Simulation summary

Crystal; Case; Functional; Remark; Shortest bond from adsorbate H to surface O [Å]
H adatom on a bare rutile-GeO2(110) slab; coverage 0.93 per nm²; r2SCAN+rVV10; "a self-trapped state could be lower; the gap nearly closes, so it's sensitive to the cell and method"; 0.96